{"formula": "CdZnSn2N4", "sg": "Pc", "xc": "r²SCAN+rVV10", "shear elastic modulus [GPa]": 58, "Young modulus [GPa]": 154}
{"formula": "titanite-type MnSi2O5", "xc": "r²SCAN+U", "shear elastic modulus [GPa]": 72, "Young modulus [GPa]": 187}
{"formula": "Nb2GeB3", "sg": "Cmcm, no. 63", "xc": "r2SCAN", "shear elastic modulus [GPa]": 172, "Young modulus [GPa]": 411}
{"formula": "Ga7Ag6O14", "sg": "R-3, no. 148", "xc": "r2SCAN", "shear elastic modulus [GPa]": 42, "Young modulus [GPa]": 115}
{"formula": "TaAlO4", "sg": "I41md, no. 109", "xc": "LDA", "shear elastic modulus [GPa]": 125, "Young modulus [GPa]": 320}
{"formula": "ReTa", "sg": "Pm-3m, no. 221", "xc": "r2SCAN", "shear elastic modulus [GPa]": 160, "Young modulus [GPa]": 407}
{"formula": "RuCo2ScB2", "sg": "Cmmm, no. 65", "xc": "r2SCAN", "shear elastic modulus [GPa]": 127, "Young modulus [GPa]": 321}
{"formula": "In2PtPd", "sg": "Cmcm, no. 63", "xc": "r2SCAN", "shear elastic modulus [GPa]": 34, "Young modulus [GPa]": 93}
{"formula": "NiMg3O4", "sg": "Cmcm, no. 63", "xc": "r²SCAN+U", "shear elastic modulus [GPa]": 56, "Young modulus [GPa]": 148}
{"formula": "Ga5Zn6SbSe16", "sg": "P-4, no. 81", "xc": "r²SCAN+rVV10", "shear elastic modulus [GPa]": 26, "Young modulus [GPa]": 67}
{"formula": "SiS2", "sg": "I-42d, no. 122", "xc": "r2SCAN", "shear elastic modulus [GPa]": 4, "Young modulus [GPa]": 10}
{"formula": "Hf2CN4", "sg": "P-3m1, no. 164", "xc": "r2SCAN", "shear elastic modulus [GPa]": 31, "Young modulus [GPa]": 89}
{"formula": "ScSiTe", "sg": "P-3m1, no. 164", "xc": "r²SCAN+rVV10", "shear elastic modulus [GPa]": 19, "Young modulus [GPa]": 49}
{"formula": "Sn2KGe3", "sg": "Cmcm, no. 63", "xc": "r2SCAN", "shear elastic modulus [GPa]": 22, "Young modulus [GPa]": 55}
{"formula": "Cs6PdI4", "sg": "R-3c", "xc": "r²SCAN+rVV10", "shear elastic modulus [GPa]": 5, "Young modulus [GPa]": 14}
{"formula": "Bi2Pt5Hf", "sg": "I4/mmm, no. 139", "xc": "r2SCAN", "shear elastic modulus [GPa]": 39, "Young modulus [GPa]": 103}